DFT results

r²SCAN run on RhSb5Zr10 (I422) finished: Zr 4d projected DOS at the Fermi level (states/eV per Zr atom) = 0.83, Rh 4d projected DOS at the Fermi level (states/eV per Rh atom) = 0.71, Sb 5s projected DOS at the Fermi level (states/eV per Sb atom) = 0.010, Sb 5p projected DOS at the Fermi level (states/eV per Sb atom) = 0.082
r²SCAN run on LaMg6Y (R-3m) finished: La 5d projected DOS at the Fermi level (states/eV per La atom) = 1.15, La 4f projected DOS at the Fermi level (states/eV per La atom) = 0.11, Y 4d projected DOS at the Fermi level (states/eV per Y atom) = 0.98
r²SCAN run on InMg2Pt5 (Pbam) finished: Pt 5d projected DOS at the Fermi level (states/eV per Pt atom) = 0.41, In 5s projected DOS at the Fermi level (states/eV per In atom) = 0.039, In 5p projected DOS at the Fermi level (states/eV per In atom) = 0.27
r2SCAN+rVV10 run on Ba2CoIr (R3m) finished: Ba 5d projected DOS at the Fermi level (states/eV per Ba atom) = 0.37, Co 3d projected DOS at the Fermi level (states/eV per Co atom) = 0.48, Ir 5d projected DOS at the Fermi level (states/eV per Ir atom) = 0.38
r²SCAN run on Co2RhZr5 (I4/mcm) finished: Zr 4d projected DOS at the Fermi level (states/eV per Zr atom) = 1.05, Co 3d projected DOS at the Fermi level (states/eV per Co atom) = 0.71, Rh 4d projected DOS at the Fermi level (states/eV per Rh atom) = 0.27
r²SCAN run on Sc4Ir3Pd (P4/mmm) finished: Sc 3d projected DOS at the Fermi level (states/eV per Sc atom) = 0.25, Ir 5d projected DOS at the Fermi level (states/eV per Ir atom) = 0.15, Pd 4d projected DOS at the Fermi level (states/eV per Pd atom) = 0.16
r²SCAN run on CuFe5Rh6 (Cmmm) finished: Fe 3d projected DOS at the Fermi level (states/eV per Fe atom) = 0.20, Rh 4d projected DOS at the Fermi level (states/eV per Rh atom) = 0.079, Cu 3d projected DOS at the Fermi level (states/eV per Cu atom) = 0.066
r²SCAN run on Ge6Mn6Sc (P6/mmm) finished: Sc 3d projected DOS at the Fermi level (states/eV per Sc atom) = 0.29, Mn 3d projected DOS at the Fermi level (states/eV per Mn atom) = 0.34, Ge 4s projected DOS at the Fermi level (states/eV per Ge atom) = 0.007, Ge 4p projected DOS at the Fermi level (states/eV per Ge atom) = 0.088
r²SCAN run on HgTh2 (I4/mcm) finished: Th 6d projected DOS at the Fermi level (states/eV per Th atom) = 0.99, Th 5f projected DOS at the Fermi level (states/eV per Th atom) = 0.29, Hg 5d projected DOS at the Fermi level (states/eV per Hg atom) = 0.034
r²SCAN run on Rh3ScZr2 (P4/mmm) finished: Sc 3d projected DOS at the Fermi level (states/eV per Sc atom) = 0.42, Zr 4d projected DOS at the Fermi level (states/eV per Zr atom) = 0.91, Rh 4d projected DOS at the Fermi level (states/eV per Rh atom) = 0.64
r²SCAN run on GaLa2Pt4Sn3 (P-4m2) finished: Sn 5p projected DOS at the Fermi level (states/eV per Sn atom) = 0.41
r²SCAN run on In2MgY4 (R-3m) finished: Y 4d projected DOS at the Fermi level (states/eV per Y atom) = 0.74, In 5s projected DOS at the Fermi level (states/eV per In atom) = 0.005, In 5p projected DOS at the Fermi level (states/eV per In atom) = 0.059
r²SCAN run on Sr2AuGaN (P21/m) finished: Sr 4d projected DOS at the Fermi level (states/eV per Sr atom) = 0.57, Au 5d projected DOS at the Fermi level (states/eV per Au atom) = 0.067, Ga 4s projected DOS at the Fermi level (states/eV per Ga atom) = 0.11, Ga 4p projected DOS at the Fermi level (states/eV per Ga atom) = 0.70, N 2p projected DOS at the Fermi level (states/eV per N atom) = 0.42
r2SCAN+U+rVV10 run on Br8MnRbSn2 (P-1) finished: Mn 3d projected DOS at the Fermi level (states/eV per Mn atom) = 0.14, Sn 5s projected DOS at the Fermi level (states/eV per Sn atom) = 0.19, Sn 5p projected DOS at the Fermi level (states/eV per Sn atom) = 0.054, Br 4p projected DOS at the Fermi level (states/eV per Br atom) = 0.16
r²SCAN run on HfPdTi (P4/nmm) finished: Hf 5d projected DOS at the Fermi level (states/eV per Hf atom) = 0.57, Ti 3d projected DOS at the Fermi level (states/eV per Ti atom) = 0.69, Pd 4d projected DOS at the Fermi level (states/eV per Pd atom) = 0.21
r²SCAN run on Ca2Ga4SnZn3 (P-4m2) finished: Ca 3d projected DOS at the Fermi level (states/eV per Ca atom) = 0.20, Zn 3d projected DOS at the Fermi level (states/eV per Zn atom) = 0.008, Ga 4s projected DOS at the Fermi level (states/eV per Ga atom) = 0.037, Ga 4p projected DOS at the Fermi level (states/eV per Ga atom) = 0.23, Sn 5s projected DOS at the Fermi level (states/eV per Sn atom) = 0.034, Sn 5p projected DOS at the Fermi level (states/eV per Sn atom) = 0.10
r²SCAN run on CCoGaSc2 (P4/mmm) finished: Sc 3d projected DOS at the Fermi level (states/eV per Sc atom) = 0.55, Co 3d projected DOS at the Fermi level (states/eV per Co atom) = 0.69, Ga 4s projected DOS at the Fermi level (states/eV per Ga atom) = 0.029, Ga 4p projected DOS at the Fermi level (states/eV per Ga atom) = 0.35, C 2p projected DOS at the Fermi level (states/eV per C atom) = 0.19
r²SCAN run on Sc2Fe3Si4 (P21/c) finished: Sc 3d projected DOS at the Fermi level (states/eV per Sc atom) = 0.48, Fe 3d projected DOS at the Fermi level (states/eV per Fe atom) = 0.74, Si 3p projected DOS at the Fermi level (states/eV per Si atom) = 0.20
r²SCAN run on Y3Rh2Ge4 (C2/m) finished: Y 4d projected DOS at the Fermi level (states/eV per Y atom) = 0.76, Rh 4d projected DOS at the Fermi level (states/eV per Rh atom) = 0.52, Ge 4s projected DOS at the Fermi level (states/eV per Ge atom) = 0.023, Ge 4p projected DOS at the Fermi level (states/eV per Ge atom) = 0.24
r²SCAN run on RhV3Zr2 (R-3m) finished: Zr 4d projected DOS at the Fermi level (states/eV per Zr atom) = 0.32, V 3d projected DOS at the Fermi level (states/eV per V atom) = 0.58, Rh 4d projected DOS at the Fermi level (states/eV per Rh atom) = 0.19
r²SCAN run on BIr2NiY (P4/mmm) finished: Y 4d projected DOS at the Fermi level (states/eV per Y atom) = 0.035, Ni 3d projected DOS at the Fermi level (states/eV per Ni atom) = 0.34, Ir 5d projected DOS at the Fermi level (states/eV per Ir atom) = 0.094, B 2p projected DOS at the Fermi level (states/eV per B atom) = 0.080
r²SCAN run on PdAu6Al (Amm2) finished: Pd 4d projected DOS at the Fermi level (states/eV per Pd atom) = 0.27, Au 5d projected DOS at the Fermi level (states/eV per Au atom) = 0.092, Al 3p projected DOS at the Fermi level (states/eV per Al atom) = 0.45
r²SCAN run on H4LiTa (P4/mmm) finished: Ta 5d projected DOS at the Fermi level (states/eV per Ta atom) = 0.27, H 1s projected DOS at the Fermi level (states/eV per H atom) = 0.014
r²SCAN run on HfTiNb3 (Cmcm) finished: Hf 5d projected DOS at the Fermi level (states/eV per Hf atom) = 1.20, Ti 3d projected DOS at the Fermi level (states/eV per Ti atom) = 1.37, Nb 4d projected DOS at the Fermi level (states/eV per Nb atom) = 1.29